Computed values

| compound | symmetry | theory | VRH shear modulus G [GPa] | VRH-averaged elastic modulus E [GPa] | νH | polycrystalline longitudinal sound velocity [km s⁻¹] | polycrystalline shear wave velocity [km s⁻¹] |
|---|---|---|---|---|---|---|---|
| YAlSi2O7 | C2 | DFT (PBEsol) | 72.81 | 189.3 | 0.300 | 8.055 | 4.307 |